Compound  Space group  System  Functional  Remark  Volume [A^3/atom]
orthorhombic PdPtW  Imm2, #44  biaxial ε∥ = -2.4%, (001) plane  DFT (PBEsol)  -  14.3
tetragonal Sr2AlNbO6 (strontium aluminum niobate)  P4/mmm, #123  biaxial ε∥ = +0.8%, (001) plane  CHGNet 0.3.0+D3(BJ) (machine-learned potential)  -  12.4
InGa2As2Sb  P3m1  +2.4% uniaxial strain along [1-100]  MACE-MPA-0 (machine-learned potential)  -  28.2
orthorhombic Sn4C3Ge  Amm2, #38  -  MACE-MPA-0 (machine-learned potential)  -  19.1
tetragonal MoTiNa2O6  P4/mmm, #123  -  r2SCAN meta-GGA  -  11.5
trigonal Ti3SrBa2O9  P3m1, #156  biaxial ε∥ = -1.5%, (001) plane  DFT (PBE)  doubtful: the cells may differ in a second way, such as a distortion that only some of them made, so their differences needn't come from the stated change  12.8
TiPd2Mg  P4/mmm  -  DFT (PBE)  -  16.3
orthorhombic NiRuGe2  Pmc21, #26  -  r2SCAN meta-GGA  -  14.0
orthorhombic Ti3CaBa2O9  Amm2, #38  biaxial ε∥ = -0.75%, (001) plane  MACE-MPA-0+D3(BJ) (machine-learned potential)  -  12.4
monoclinic Ge3Si  C2/m, #12  biaxial ε∥ = -1.6%, (100) plane  GFN1-xTB (tight binding)  -  23.2
tetragonal SnPb8SiGe2  I4/mmm, #139  -  DFT-LDA  -  29.4
rhombohedral As2Te2Se  R3m, #160  -  PBE+D3(BJ)  -  25.2